Calculated properties

Calculations on GaBAs2 in P-4m2 (at 12 GPa) with r2SCAN+D3(BJ) yield a calculated smallest direct gap of 0.765 eV.
With HSE06+D3(BJ), we obtain for ZrSn2S4Se2 in Cm a calculated smallest direct gap of 1.598 eV, a hole eff. mass (directional harmonic avg.) of 0.397 m_e, an arithmetic mean of the Voigt and Reuss shear moduli of 24.26 GPa, an E_VRH of 60.75 GPa and a Poisson's ratio (Voigt–Reuss–Hill average) of 0.252.
With HSE06, we obtain for barium oxide (BaO) in P6_3/mmc a calculated smallest direct gap of 3.419 eV. Experimentally, BaO (NaCl type, Fm-3m) has a smallest direct gap of 3.98 eV (single crystal, 2 K, direct gap at X point).
With r2SCAN, we obtain for ordered TiPtGe0.5Si0.5 in R3m (-2% isotropic strain within the (0001) plane) a calculated smallest direct gap of 1.466 eV.
With HSE06, we obtain for Mg2Pb2SnS5 in R3m (+2.4% uniaxial strain along [0001], other dimensions held) a calculated smallest direct gap of 1.383 eV, a strain energy of 4.425 meV atom⁻¹ and a uniaxial tensile stress (negative in compression) of 2.600 GPa.
Calculations on Ag3AuS2 in R32 with LDA (VWN) yield a calculated smallest direct gap of 1.377 eV.
With HSE06, we obtain for MgS2Sn in P6_3mc a calculated smallest direct gap of 2.443 eV.
With HISS+SOC, we obtain for BeGe2N4Zn in I-4 a calculated smallest direct gap of 4.710 eV.
With r2SCAN, we obtain for wurtzite zinc oxide in P6_3mc a calculated smallest direct gap of 1.238 eV. In the lab, it shows a band gap of 3.3 eV (298 K).
Calculations on Ba2Mg4P2SbAs in I4mm with HSE06 yield a calculated smallest direct gap of 1.761 eV.
Calculations on ZnCdSn3O8 in Cm with r2SCAN yield a calculated smallest direct gap of 1.906 eV.
Calculations on HgSe6Zn5 in P3m1 (at the lattice parameters of HgZn5S6) with PBE0 yield a calculated smallest direct gap of 2.420 eV.
With r2SCAN50, we obtain for tetragonal zircon bismuth vanadate a calculated smallest direct gap of 6.643 eV.
Calculations on GaN2Y in P3m1 with PBE0 yield a calculated smallest direct gap of 2.962 eV.
Calculations on ordered Mg0.25Cd0.75Se0.75Te0.25 in P3m1 (at the lattice parameters of MgZn3Se3Te) with evGW0@r2SCAN yield a calculated smallest direct gap of 1.692 eV.
With HSE06, we obtain for LuS2Tl in R-3m (at the lattice parameters of LaTlS2) a calculated smallest direct gap of 2.472 eV.
With HSE06, we obtain for AgAl2LiSe4 in I-42m (sheared by +5.4% between the [110] and [001] axes) a calculated smallest direct gap of 2.581 eV.
Calculations on CoCs2FS2 in P-3m1 with HSE06 yield a calculated smallest direct gap of 2.211 eV, an arithmetic mean of the Voigt and Reuss shear moduli of 32.57 GPa, an E_VRH of 80.99 GPa, a C11 of 105.0 GPa, a C12 of 24.48 GPa and a C13 of 27.28 GPa.
Calculations on zinc silicon nitride (ZnSiN2) in R-3m with PBEsol yield a calculated smallest direct gap of 2.785 eV.
With LC-ωPBE, we obtain for cubic hafnium(IV) nitride (uniaxial strain ε = +3% along [110]) a calculated smallest direct gap of 6.768 eV. In experiments on unstrained Hf3N4 (cubic (c-Hf3N4), I-43d), the band gap is 1.8 eV.
With HSE06, we obtain for calcium trisulfide (CaS3) in Aea2 a calculated smallest direct gap of 1.905 eV.
Calculations on C2SiZr in P3m1 (+1.2% isotropic strain within the (0001) plane) with HSE06 yield a calculated smallest direct gap of 1.637 eV.
With r2SCAN, we obtain for As2O8SrZr in C2/m (external pressure of 4 GPa) a calculated smallest direct gap of 4.306 eV.
With TASK, we obtain for Cs2KLa3Te6 in C2/m (on the lattice of Cs2KAc3Te6) a calculated smallest direct gap of 3.249 eV.